Simulation summary

Q: What does Stillinger-Weber (force field) give for Cd2SeTe (space group R3m) ((0001) plane strained biaxially by -1%)?
A: The lowest Γ-point phonon frequency excluding acoustic modes (imaginary reported as negative) is 62.80 cm-1.

Task: estimate the r2SCAN+D3(BJ)-ATM result for La4N2Se3 (space group Pnnm) (constrained to the La4N2S3 lattice).
Answer: lowest Γ-point phonon frequency excluding acoustic modes (imaginary reported as negative) 27.97 cm-1

Task: estimate the GGA-PBE result for Ni2Co2GeSi3 (space group Pm) ((001) plane strained biaxially by -1.5%).
Answer: D(E) averaged from about 0.2 eV below to about 0.2 eV above EF 0.373 states/eV per atom, ΔE vs. the undeformed cell 5.496 meV per atom and mean biaxial stress (tension positive) -4.660 GPa

Task: estimate the GGA-PBE result for trigonal tellurium (space group P3_121).
Answer: lattice constant a 4.516 Å, unit-cell edge length c 5.954 Å, D_calc 6.044 g/cm3 and mean nearest-neighbor separation 2.891 Å
As measured, it has a = 4.457, c = 5.927 Å (trigonal (A8)) and a density of 6.25 g/cm³ (hexagonal-rhombohedral).

Q: What does HSEsol give for GeHfO4 (space group P63mc)?
A: The calculated electronic band gap is 6.28 eV.

Task: estimate the DFT-LDA result for Ru2Cl3Br3 (space group Amm2).
Answer: calculated electronic band gap 0.00 eV

Task: estimate the GLLB-SC result for CdZnSeTe (space group Pmm2) (+2% [010] uniaxial strain).
Answer: CBM effective mass 0.10 m_0

Q: What does GGA-PBE give for GeBi2Se2Te2 (space group Pmm2)?
A: The D_calc is 6.529 g/cm3, the mean nearest-neighbor separation is 2.805 Å, the lattice constant a is 5.980 Å, the unit-cell edge length b is 6.133 Å, the unit-cell edge length c is 12.53 Å and the average distance from the Bi site to the atoms in its nearest-neighbour shell is 3.022 Å.

Q: What does PBE+U give for SnCoAuF7 (space group Cmcm)?
A: The maximum site-projected spin moment is 2.790 Bohr magnetons.

Q: What does GGA-PBE give for NbTaO5 (space group Pm)?
A: The formation energy per atom is -2.77 eV atom⁻¹.

Task: estimate the DFT-LDA result for GaInSSe (space group P-6m2) (-1% [0001] uniaxial strain).
Answer: mean atomic volume 24.0 Å^3/atom

Task: estimate the AM05 result for InScN2 (space group R-3m) ((0001) plane strained biaxially by +0.75%).
Answer: lowest Γ-point phonon frequency excluding acoustic modes (imaginary reported as negative) 134.4 cm-1